With r2SCAN, we obtain for neutral antisite In on the Al sublattice (site 1 of 2) in ordered AlIn0.5Ga0.5O3 [R3, #146] (40 atoms per supercell, pure elements as reference) (remark: doubtful) an E_f of 4.8 eV.

With HSE06, we obtain for substitutional Cl on the S site (site 4 of 5) in Hf2S5SeZr [P3m1, #156] (site fraction 1/20) (remark: doubtful) a total spin moment m_s of the cell of 0.500 μ_B and a largest local magnetic moment (spin contribution) of 0.065 μ_B.

Calculations on a neutral Ni vacancy in FeNiP [P-62m] (27-atom cell) with PBEsol yield an average outward displacement of the defect's nearest neighbors of -0.111 angstrom and a largest displacement of a host atom of 0.166 angstrom.

Calculations on a free-standing 2D crystal of BrGe2P [Pmn21, #31] (layer count 1) with rev-vdW-DF2 yield a mean NN distance of 2.500 angstrom, a thickness t measured between outermost atomic centres of 8.607 angstrom, an a-axis length of 3.757 angstrom and a length of lattice vector b of 4.505 angstrom.

Calculations on a free-standing 2D crystal of ordered W0.5Mo0.5S0.5Te1.5 [Pmc21, #26] (2-layer slab) with PBE0@PBE (remark: doubtful) yield an ionization energy of 4.8 eV.

With PBEsol, we obtain for a neutral vacant Hf site in ordered Hf0.75Zr0.25N [Pm-3m, #221] (32 atoms per supercell, pure elements as reference) (remark: doubtful) an E_f of 2.6 eV.

Calculations on an AlAs2In2P(010) slab [Imm2, #44] (thickness t = 12.5 Å) with HSE06@PBE yield a calculated smallest direct gap of 1.666 eV.

Calculations on an ordered InP0.5As0.5(11-20) slab [R-3m, #166] (thickness t = 7.8 Å) with LDA (remark: doubtful: it includes the strain energy of another functional's geometry) yield a surface energy of 0.8 J m⁻².

With PET-OMAD-S (machine-learned potential), we obtain for In2CS [R3m] a compression modulus of 71 GPa.

Measurements on SrO (Fm-3m) find an electron affinity of 1 eV. With r2SCAN, we obtain for the (110) surface of rock-salt SrO [Fm-3m] (7.2 Å film) an electron affinity (EA) of 0.9 eV.

Calculations on a free-standing 2D crystal of ordered BiSbSe0.5Te2.5 [C2/m, #12] (layer count 1) with LDA yield an electron affinity (EA) of 4.7 eV.

With PBEsol, we obtain for AuLa [Cmcm, #63] a DOS within ~0.2 eV of E_F of 0.725 states/eV per atom and a ⟨v_F⟩ of 4.359 10⁵ m/s.

With r2SCAN, we obtain for a hexagonal close-packed lutetium(11-20) slab (thickness t = 6.9 Å) a DOS within ~0.2 eV of E_F of 1.744 states/eV per atom.

With PBEsol, we obtain for an ordered GaP0.4As0.4Sb0.2(100) slab [I-4m2, #119] (thickness t = 8.0 Å) an ionization energy of 4.6 eV.

With PET-OMat-S+D3(BJ) (machine-learned potential), we obtain for Cl6Cu3Li2Na [P31m, #157] a heat of formation of -1.3 eV per atom.

Calculations on the (010) surface of CaZn3O4 [Amm2] (11.8 Å film) with HSE06@PBE (remark: doubtful: the cells may differ in a second way, such as a distortion that only some of them made, so their differences needn't come from the stated change) yield a calculated band-gap energy of 3.0 eV.